Calculated properties

Calculations on neutral oxygen in an interstitial position (O_i) in Ge1 Pd1 Pt1 in P4/nmm, No. 129 (calculated in a cell of 24 atoms) with r²SCAN yield a mean density of states in a window of roughly ±0.4 eV centred on EF of 0.209 states/eV per atom.

With GGA-PBEsol, we obtain for a slab cut parallel to the (010) plane of Mo2 Nb3 W1 (thickness ≈ 8 Å, indexed as {100} in the underlying tetragonal cell, Cu substituted for the outermost Mo) a mean density of states in a window of roughly ±0.2 eV centred on EF of 0.935 states/eV per atom.

With GGA-PBEsol, we obtain for a (111) slab of antifluorite Mg2C (18.8 Å slab) an ionization potential of 3.03 eV.

Calculations on Hf3 Mg1 N4 in Pm-3m, No. 221 with SCAN yield a mean density of states in a window of roughly ±0.4 eV centred on EF of 0.165 states/eV per atom.

With r²SCAN, we obtain for LaY3Ag2 in P4/mmm an elastic tensor component C33 of 62.51 GPa, an elastic tensor component C44 of 29.67 GPa, a Poisson's ratio (Hill) of 0.289, a longitudinal wave speed cL in a polycrystal of 3.562 km s⁻¹, a transverse sound velocity vt of the polycrystalline aggregate of 1.941 km s⁻¹ and an elastic-constant Debye temperature TD of 212.7 K.

Calculations on N1 O1 Zr3 in R3c, No. 161 with r²SCAN yield a mean density of states in a window of roughly ±0.4 eV centred on EF of 0.412 states/eV per atom and a mixing energy relative to Zr3O2 and Zr3N2 in the R-3c structure of -11.47 meV atom⁻¹.

Calculations on Mg1 O2 Sn1 in Pmm2, No. 25 with HSE yield a calculated lowest direct band-gap energy E_dir of 2.681 eV.

Calculations on TiIn3 in I4/mmm with PET-OMAD-S (machine-learned potential) (remark: without LO-TO splitting) yield a maximum zone-center phonon frequency (no LO-TO splitting) of 192 cm⁻¹.

Calculations on In substituting for Ti in δ′-Ti2N in I41/amd (1 in 20) with BEEF-vdW yield a mean density of states in a window of roughly ±0.4 eV centred on EF of 0.568 states/eV per atom.

With HSE, we obtain for a neutral vacant arsenic site (Va_As) (next to 4 Sc and 2 Ti) in As5 Sc4 Ti1 in I4/m, No. 87 (calculated in a cell of 40 atoms) a mean density of states in a window of roughly ±0.4 eV centred on EF of 0.277 states/eV per atom.

With r²SCAN+rVV10, we obtain for an iodine atom occupying a sulfur lattice site (I_S) in F1 Ir1 S1 in R3m, No. 160 (site fraction 1/16) a net magnetic moment of the simulation cell (spin only) of 1 Bohr magnetons and a maximum local spin moment of 0.163 Bohr magnetons.

Calculations on a (100) slab of Gd1 Ge1 Sc1 in I4/mmm, No. 139 (8.4 Å slab) with GGA-PBEsol yield a mean density of states in a window of roughly ±0.2 eV centred on EF of 1.506 states/eV per atom, a spin polarisation near the Fermi level of -4.28 % and a maximum local spin moment of 7.239 Bohr magnetons.